MS1 predicts that BiSbO₂Se [Cmmm, orthorhombic] ((001) in-plane biaxial strain of -2.25%) has a strain energy of 11.11 meV atom⁻¹ and an average of the two in-plane principal stresses (tension taken as positive) of -4.345 GPa.
SevenNet-0 (machine-learned potential) gives CuIn₂Bi [R3m, rhombohedral] ((0001) in-plane biaxial strain of -1.2%) a strain energy of 0.606 meV atom⁻¹ and an average of the two in-plane principal stresses (tension taken as positive) of -0.314 GPa.
PET-OMat-S (machine-learned potential) gives Y₂Ni₂Zn [Immm, orthorhombic] (shear strain of +1.5% between the [100] and [010] directions) a strain energy of 0.653 meV atom⁻¹ and a shear stress τ of 0.761 GPa.
MACE-MPA-0 (machine-learned potential) gives Mn2Fe3Ni2 [I4mm] (-1% biaxial strain in the (110) plane) a strain energy of 1.470 meV atom⁻¹ and an average of the two in-plane principal stresses (tension taken as positive) of -2.167 GPa.
PET-MAD-S 1.6 (machine-learned potential) predicts that Y₂ScAlN₄ [C2/m, monoclinic] (uniaxial [010] strain of -1%) has a strain energy of 0.982 meV atom⁻¹ and a uniaxial stress σ (positive in tension) of -2.669 GPa.
DFT-PBEsol predicts that Ga2S2Te [I41md] (-3% biaxial strain in the (110) plane) (remark: doubtful: two programs disagree under PBEsol) has a strain energy of 8.748 meV atom⁻¹.
DFT-r2SCAN predicts that Cu2ZnGeTe4 [Ama2] (+1.5% uniaxial strain along [010], other dimensions held) has a strain energy of 1.667 meV atom⁻¹ and a uniaxial stress σ (positive in tension) of 1.378 GPa.
DFT-PBEsol gives KH₂PO₃S [Cm, monoclinic] ((001) in-plane biaxial strain of +3%) a strain energy of 5.003 meV atom⁻¹ and an average of the two in-plane principal stresses (tension taken as positive) of 2.070 GPa.
GFN1-xTB (tight binding) gives Ga₄BPAs₄ [Imm2, orthorhombic] ((100) in-plane biaxial strain of +1%) a strain energy of 1.900 meV atom⁻¹ and an average of the two in-plane principal stresses (tension taken as positive) of 1.403 GPa.
MACE-MPA-0 (machine-learned potential) predicts that EuAgTeF [P4/nmm] (+3% uniaxial strain along [110]) has a strain energy of 3.297 meV atom⁻¹ and a uniaxial stress σ (positive in tension) of 1.480 GPa.
MACE-MPA-0 (machine-learned potential) gives Ge₂N₂O [Imm2, orthorhombic] ((100) in-plane biaxial strain of +2%) a strain energy of 5.552 meV atom⁻¹ and an average of the two in-plane principal stresses (tension taken as positive) of 3.003 GPa.
DFT-r2SCAN predicts that antiperovskite Li₃SeH ((111) in-plane biaxial strain of +1%) has a strain energy of 0.455 meV atom⁻¹ and an average of the two in-plane principal stresses (tension taken as positive) of 0.842 GPa.
EAM (force field) predicts that Fe₂PtPd₄Ni₅ [Pm, monoclinic] ((001) in-plane biaxial strain of +2.25%, no out-of-plane cell relaxation) has a strain energy of 13.31 meV atom⁻¹ and an average of the two in-plane principal stresses (tension taken as positive) of 7.074 GPa.
SevenNet-0 (machine-learned potential) gives Sr₂Ti₂Sb₂OF₂ [I4/mmm, tetragonal] ((001) in-plane biaxial strain of +2%) a strain energy of 7.964 meV atom⁻¹ and an average of the two in-plane principal stresses (tension taken as positive) of 3.195 GPa.
vdW-DF-cx gives K2GeF6 [P-3m1] (+2.4% biaxial strain in the (0001) plane) a strain energy of 3.663 meV atom⁻¹ and an average of the two in-plane principal stresses (tension taken as positive) of 1.570 GPa.
DFT-PBEsol predicts that Fe₃Si₂ [R3̄m, rhombohedral] ((0001) in-plane biaxial strain of -0.75%) (remark: doubtful) has a strain energy of 2.204 meV atom⁻¹.
DFT-r2SCAN gives TiCoSi [Pnma] (-2.4% biaxial strain in the (001) plane, other dimensions held) (remark: doubtful) a strain energy of 22.14 meV atom⁻¹.
PET-OMat-S (machine-learned potential) predicts that BaEuCu2Se2F2 [P4mm] (-2% biaxial strain in the (001) plane) has a strain energy of 3.759 meV atom⁻¹ and an average of the two in-plane principal stresses (tension taken as positive) of -1.597 GPa.
PET-MAD-S 1.6 (machine-learned potential) predicts that Y₆Ag₄AlGa [C2/m, monoclinic] ((010) in-plane biaxial strain of +2.4%) has a strain energy of 9.751 meV atom⁻¹ and an average of the two in-plane principal stresses (tension taken as positive) of 2.664 GPa.
MACE-MPA-0 (machine-learned potential) predicts that Ta₂Si [I4/mcm, tetragonal] (ε = +2.4% along [110], all other strain components zero) has a strain energy of 11.85 meV atom⁻¹ and a uniaxial stress σ (positive in tension) of 9.380 GPa.
MACE-MPA-0 (machine-learned potential) gives MnFeCo3Ni3 [Cccm] (-1% biaxial strain in the (001) plane) a strain energy of 1.758 meV atom⁻¹ and an average of the two in-plane principal stresses (tension taken as positive) of -2.579 GPa.
DFT-PBEsol predicts that Ni3Si4 [C2/m] (-1.2% biaxial strain in the (010) plane) has a strain energy of 3.472 meV atom⁻¹ and an average of the two in-plane principal stresses (tension taken as positive) of -3.804 GPa.
PET-OMat-S (machine-learned potential) gives WRh₂Al [P4/mmm, tetragonal] ((100) in-plane biaxial strain of -2%) a strain energy of 17.77 meV atom⁻¹ and an average of the two in-plane principal stresses (tension taken as positive) of -10.38 GPa.
DFT-r2SCAN gives Ti4NiRh [P4/mmm] (-3% biaxial strain in the (001) plane, other dimensions held) a strain energy of 37.10 meV atom⁻¹ and an average of the two in-plane principal stresses (tension taken as positive) of -13.19 GPa.
DFT-r2SCAN predicts that In₇GaP₂As₆ [Pmm2, orthorhombic] ((001) in-plane biaxial strain of -1%) has a strain energy of 1.545 meV atom⁻¹ and an average of the two in-plane principal stresses (tension taken as positive) of -0.901 GPa.
MACE-MPA-0 (machine-learned potential) gives La₂CuAu₃Sn₄ [P4̄m2, tetragonal] ((110) in-plane biaxial strain of +0.8%) a strain energy of 0.962 meV atom⁻¹ and an average of the two in-plane principal stresses (tension taken as positive) of 0.787 GPa.
MEAM (force field) predicts that CoNiFe₆ [Cmmm, orthorhombic] (shear strain of +6.75% between the [010] and [100] directions) has a strain energy of 21.42 meV atom⁻¹ and a shear stress τ of 8.792 GPa.
BLYP predicts that SrAg₂SnS₄ [I222, orthorhombic] (ε = -2.4% along [010], all other strain components zero) has a strain energy of 0.922 meV atom⁻¹ and a uniaxial stress σ (positive in tension) of -0.473 GPa.
DFT-PBEsol predicts that GaVO4 [Cmcm] (-0.75% uniaxial strain along [100]) has a strain energy of 0.422 meV atom⁻¹ and a uniaxial stress σ (positive in tension) of -1.476 GPa.
GFN1-xTB (tight binding) predicts that CoNb₆ [I4/mmm, tetragonal] (uniaxial [001] strain of +1.5%) has a strain energy of 1.503 meV atom⁻¹ and a uniaxial stress σ (positive in tension) of 1.257 GPa.
PET-OMAD-S (machine-learned potential) gives Zr₃GaN [Cmcm, orthorhombic] (uniaxial [001] strain of -2%) a strain energy of 4.585 meV atom⁻¹ and a uniaxial stress σ (positive in tension) of -4.362 GPa.
PET-OMat-S (machine-learned potential) gives CrNi₃ [Pmmm, orthorhombic] ((001) in-plane biaxial strain of +0.5%) a strain energy of 0.708 meV atom⁻¹ and an average of the two in-plane principal stresses (tension taken as positive) of 2.081 GPa.